Calculated properties

formula	system	functional	remark	result
silicon-rich hydrogenated amorphous silicon nitride (SiN:H) with 13% H (modelled as Si52N56H16)	reaction Si-H + NH3 → Si-NH2 + H2 of one molecule with one Si-H bond, at one 1.48 Å bond picked as typical, with the attacked Si bonded to H at 1.48, N at 1.75, N at 1.76 and Si at 2.25 Å, and the leaving H to 1 Si, at the transition state	r2SCAN+rVV10	the glass is a bond-switching model	imaginary vibrational frequency with the remaining glass atoms frozen 483 1/cm; Si(attacked)–H(leaving) distance 2.73 Å; Si(attacked)–N(molecule) distance 1.79 Å; distance between the N of the molecule and the transferred H 1.30 Å; distance between the leaving H and the transferred H 0.97 Å
amorphous InGaZnO4	reaction Ga-O + CH3OH → Ga-OCH3 + H-O of one molecule with one Ga-O bond, at one 1.86 Å bond picked as typical, with the attacked Ga bonded to 5 O, and the leaving O to 2 Ga, 1 In and 1 Zn at angles of 91°, 100° and 158° to the bond, at the transition state	r2SCAN+rVV10	a learned potential made the glass; other bonds change too; the attacked bond doesn't fully break	imaginary vibrational frequency with the remaining glass atoms frozen 353 1/cm; Ga(attacked)–O(leaving) distance 2.00 Å; Ga(attacked)–O(molecule) distance 2.44 Å; distance between the O of the molecule and the transferred H 1.16 Å; distance of the transferred hydrogen atom from the leaving oxygen atom 1.24 Å
glassy GeS2	reaction Ge-S + HCl → Ge-Cl + H-S of one molecule with one Ge-S bond, at one typical 2.22 Å bond of the attacked GeS4 unit, leaving S shared by 2 Ge with a bond angle of 106°, transition-state values	r2SCAN+rVV10	a learned potential made the glass	imaginary vibrational frequency with the remaining glass atoms frozen 412 1/cm; Ge(attacked)–S(leaving) distance 2.37 Å; Ge(attacked)–Cl(molecule) distance 2.71 Å; distance between the Cl of the molecule and the transferred H 1.84 Å; distance of the transferred hydrogen atom from the leaving sulfur atom 1.44 Å
boron-doped amorphous silica (4 B per 15 Si, Si30B8O72 supercell)	reaction B-O + HCl → B-Cl + H-O of one molecule with one B-O bond, at the TS of one bond taken as typical, 1.36 Å long, attacked B 3-fold coordinated by O, leaving O attached to 1 B and 1 Si at 149° from the bond	r2SCAN+rVV10	the glass is a bond-switching model; the attacked bond doesn't fully break	imaginary vibrational frequency with the remaining glass atoms frozen 397 1/cm; B(attacked)–O(leaving) distance 1.54 Å; B(attacked)–Cl(molecule) distance 2.30 Å; distance between the Cl of the molecule and the transferred H 1.71 Å; distance of the transferred hydrogen atom from the leaving oxygen atom 1.09 Å